Calculated properties

Compound, Space group, Functional, Remark, Calculated band gap [eV], observed
Cs2RbTbCl6, "P21/c, monoclinic", HSE06, 4f levels left out, 6.79, -
molybdenum(III) chloride (MoCl3), "P-31c, trigonal", HSE06, -, 3.62, -
CuGa2Te4, "P-42m, tetragonal", r2SCAN+rVV10, -, 0.00, -
Cs2Ce2TeS3, P3m1, r2SCAN+rVV10, -, 0.69, -
Ba3LaTa3O12, "R3m, rhombohedral", r2SCAN, -, 3.80, -
LiBaYO3, "Cmcm, orthorhombic", HSE06, -, 4.54, -
Mg2Cd3Se5, "I-4m2, tetragonal", GW (G0W0@r2SCAN), -, 2.69, -
Ag6In3Ga2, "P-1, triclinic", r2SCAN, -, 0.00, -
CsKNaCl3, "P21/m, monoclinic", HSE06, -, 6.06, -
Rb2(OH)I, P21/m, r2SCAN+rVV10, -, 3.91, -
Sc4Hf, "Cmmm, orthorhombic", r2SCAN, -, 0.00, -
Ag4BrClF2, "Pmmn, orthorhombic", HSE06, -, 1.79, -
Sr5GeSb2, "Pnma, orthorhombic", HSE06, -, 0.86, -
Na2AlCrF8, "Cmmm, orthorhombic", HSE06, -, 5.17, -
C14H10O2N2Cl2, "P-1, triclinic", HSE06, -, 2.60, -
Nb4SnGeB2, "P-6m2, hexagonal", r2SCAN, -, 0.00, -
SrAg2F8, "I422, tetragonal", HSE06, -, 3.60, -
Ba2MgThS5, "Cmc21, orthorhombic", r2SCAN+rVV10, -, 2.21, -
Hf2PtP, "P21/m, monoclinic", r2SCAN, -, 0.00, -
CsNiTiOF5, "Imma, orthorhombic", HSE06, -, 4.55, -
Zr2Te4O11Br2, "P-1, triclinic", HSE06, -, 3.65, -
Ba4ZnIr3O12, R-3m, r2SCAN, -, 0.00, -
ScNi8Au3, "R3m, rhombohedral", HSE06, -, 0.00, -
Ra2UO3N, Immm, HSE06, -, 3.15, -
C2H7N5O4, P21/c, HSE06, -, 3.54, -
aluminium arsenide (AlAs), "P42/mnm, tetragonal", HSE06, -, 2.06, AlAs (phase not stated): band gap 2.2 eV (at 0 or 4 K)
K2HgGeSe4, "I-42m, tetragonal", HSE06, -, 2.37, -
RhCl4F6, "P21/c, monoclinic", r2SCAN+rVV10, -, 0.23, -
C3H8ON2, "P21212, orthorhombic", HSE06, -, 6.22, -
KHoW2O8, C2/c, HSE06, 4f levels left out, 5.15, -
NiAu2Zn, "Fm-3m, cubic", HSE06, -, 0.00, -
Ag2SnSe2, "R-3m, rhombohedral", HSE06, -, 0.00, -